{"compound": "Ba3Ta2S8", "space_group": "R-3m", "method": "r²SCAN+SOC", "spin-orbit-induced spin splitting in the valence band [meV]": 0.00, "valence-band spin-splitting coefficient α [eV Å]": 0.00, "SOC-induced conduction-band spin splitting [meV]": 0.00, "coefficient α of the linear-in-k spin splitting in the conduction band [eV Å]": 0.00}
{"compound": "Na3NbF8", "space_group": "C2/c", "method": "r²SCAN+SOC", "spin-orbit-induced spin splitting in the valence band [meV]": 0.00, "valence-band spin-splitting coefficient α [eV Å]": 0.00, "SOC-induced conduction-band spin splitting [meV]": 0.00, "coefficient α of the linear-in-k spin splitting in the conduction band [eV Å]": 0.00}
{"compound": "monoclinic CuLaS2", "space_group": "P21/c, no. 14", "method": "r²SCAN+SOC", "spin-orbit-induced spin splitting in the valence band [meV]": 0.00, "valence-band spin-splitting coefficient α [eV Å]": 0.00, "SOC-induced conduction-band spin splitting [meV]": 0.00, "coefficient α of the linear-in-k spin splitting in the conduction band [eV Å]": 0.00}
{"compound": "monoclinic Ca2CN2Cl2", "space_group": "C2/m, no. 12", "method": "r²SCAN+SOC", "spin-orbit-induced spin splitting in the valence band [meV]": 0.00, "valence-band spin-splitting coefficient α [eV Å]": 0.00, "SOC-induced conduction-band spin splitting [meV]": 0.00, "coefficient α of the linear-in-k spin splitting in the conduction band [eV Å]": 0.00}
{"compound": "C12H18F4O6", "space_group": "P21212", "method": "r²SCAN+SOC", "spin-orbit-induced spin splitting in the valence band [meV]": 1, "SOC-induced conduction-band spin splitting [meV]": 0.00}
{"compound": "orthorhombic SrKAs", "space_group": "Pnma, no. 62", "method": "r²SCAN+SOC", "spin-orbit-induced spin splitting in the valence band [meV]": 0.00, "valence-band spin-splitting coefficient α [eV Å]": 0.00, "SOC-induced conduction-band spin splitting [meV]": 0.00, "coefficient α of the linear-in-k spin splitting in the conduction band [eV Å]": 0.00}
{"compound": "tetragonal HgLiPO4", "space_group": "I-4, no. 82", "method": "r²SCAN+SOC", "spin-orbit-induced spin splitting in the valence band [meV]": 35, "valence-band spin-splitting coefficient α [eV Å]": 0.13, "SOC-induced conduction-band spin splitting [meV]": 0.00}
{"compound": "triclinic C20H18N4O12S2", "space_group": "P-1, no. 2", "method": "r²SCAN+SOC", "spin-orbit-induced spin splitting in the valence band [meV]": 0.00, "valence-band spin-splitting coefficient α [eV Å]": 0.00, "SOC-induced conduction-band spin splitting [meV]": 0.00, "coefficient α of the linear-in-k spin splitting in the conduction band [eV Å]": 0.00}
{"compound": "orthorhombic LaBaON", "space_group": "Pca21, no. 29", "method": "r²SCAN+SOC", "spin-orbit-induced spin splitting in the valence band [meV]": 32, "valence-band spin-splitting coefficient α [eV Å]": 0.31, "SOC-induced conduction-band spin splitting [meV]": 0.00}
{"compound": "monoclinic RhBa6N2Cl3", "space_group": "C2/m, no. 12", "method": "r²SCAN+SOC", "spin-orbit-induced spin splitting in the valence band [meV]": 0.00, "valence-band spin-splitting coefficient α [eV Å]": 0.00, "SOC-induced conduction-band spin splitting [meV]": 0.00, "coefficient α of the linear-in-k spin splitting in the conduction band [eV Å]": 0.00}
{"compound": "triclinic Sn4CaSe6", "space_group": "P1, no. 1", "method": "r²SCAN+SOC", "spin-orbit-induced spin splitting in the valence band [meV]": 63, "SOC-induced conduction-band spin splitting [meV]": 50}
{"compound": "orthorhombic TiCsCl5", "space_group": "Imm2, no. 44", "method": "r²SCAN+SOC", "spin-orbit-induced spin splitting in the valence band [meV]": 0.00, "SOC-induced conduction-band spin splitting [meV]": 2}
{"compound": "trigonal CsYS2O8", "space_group": "P-3, no. 147", "method": "r²SCAN+SOC", "spin-orbit-induced spin splitting in the valence band [meV]": 0.00, "valence-band spin-splitting coefficient α [eV Å]": 0.00, "SOC-induced conduction-band spin splitting [meV]": 0.00, "coefficient α of the linear-in-k spin splitting in the conduction band [eV Å]": 0.00}
{"compound": "trigonal ZrGaLiCl6", "space_group": "P-31c, no. 163", "method": "r²SCAN+SOC", "spin-orbit-induced spin splitting in the valence band [meV]": 0.00, "valence-band spin-splitting coefficient α [eV Å]": 0.00, "SOC-induced conduction-band spin splitting [meV]": 0.00, "coefficient α of the linear-in-k spin splitting in the conduction band [eV Å]": 0.00}
{"compound": "vacancy-ordered double perovskite cesium hexabromopalladate(IV)", "method": "r²SCAN+SOC", "spin-orbit-induced spin splitting in the valence band [meV]": 0.00, "valence-band spin-splitting coefficient α [eV Å]": 0.00, "SOC-induced conduction-band spin splitting [meV]": 0.00, "coefficient α of the linear-in-k spin splitting in the conduction band [eV Å]": 0.00}
{"compound": "SrMg2BiSb", "space_group": "P3m1", "method": "r²SCAN+SOC", "spin-orbit-induced spin splitting in the valence band [meV]": 0.00, "SOC-induced conduction-band spin splitting [meV]": 0.00, "coefficient α of the linear-in-k spin splitting in the conduction band [eV Å]": 0.29}
{"compound": "C12H9Cl4NO", "space_group": "P-1", "method": "r²SCAN+SOC", "spin-orbit-induced spin splitting in the valence band [meV]": 0.00, "valence-band spin-splitting coefficient α [eV Å]": 0.00, "SOC-induced conduction-band spin splitting [meV]": 0.00, "coefficient α of the linear-in-k spin splitting in the conduction band [eV Å]": 0.00}
{"compound": "orthorhombic Pb3RaSe4", "space_group": "Cmmm, no. 65", "method": "r²SCAN+SOC", "spin-orbit-induced spin splitting in the valence band [meV]": 0.00, "valence-band spin-splitting coefficient α [eV Å]": 0.00, "SOC-induced conduction-band spin splitting [meV]": 0.00, "coefficient α of the linear-in-k spin splitting in the conduction band [eV Å]": 0.00}
{"compound": "rhombohedral Ga2BaBr6", "space_group": "R3, no. 146", "method": "r²SCAN+SOC", "spin-orbit-induced spin splitting in the valence band [meV]": 11, "SOC-induced conduction-band spin splitting [meV]": 0.00}
{"compound": "trigonal Ga2CuRbBr8", "space_group": "P-3, no. 147", "method": "r²SCAN+SOC", "spin-orbit-induced spin splitting in the valence band [meV]": 0.00, "valence-band spin-splitting coefficient α [eV Å]": 0.00, "SOC-induced conduction-band spin splitting [meV]": 0.00, "coefficient α of the linear-in-k spin splitting in the conduction band [eV Å]": 0.00}
{"compound": "monoclinic C4H6O2N2", "space_group": "Pc, no. 7", "method": "r²SCAN+SOC", "spin-orbit-induced spin splitting in the valence band [meV]": 0.00, "SOC-induced conduction-band spin splitting [meV]": 1}
{"compound": "Rb(NH3)2Cl", "space_group": "Ibam", "method": "r²SCAN+SOC", "spin-orbit-induced spin splitting in the valence band [meV]": 0.00, "valence-band spin-splitting coefficient α [eV Å]": 0.00, "SOC-induced conduction-band spin splitting [meV]": 0.00, "coefficient α of the linear-in-k spin splitting in the conduction band [eV Å]": 0.00}
{"compound": "triclinic C8H8Cu3I3N6S", "space_group": "P-1, no. 2", "method": "r²SCAN+SOC", "spin-orbit-induced spin splitting in the valence band [meV]": 0.00, "valence-band spin-splitting coefficient α [eV Å]": 0.00, "SOC-induced conduction-band spin splitting [meV]": 0.00, "coefficient α of the linear-in-k spin splitting in the conduction band [eV Å]": 0.00}
{"compound": "monoclinic TlRbCs2O3", "space_group": "C2/m, no. 12", "method": "r²SCAN+SOC", "spin-orbit-induced spin splitting in the valence band [meV]": 0.00, "valence-band spin-splitting coefficient α [eV Å]": 0.00, "SOC-induced conduction-band spin splitting [meV]": 0.00, "coefficient α of the linear-in-k spin splitting in the conduction band [eV Å]": 0.00}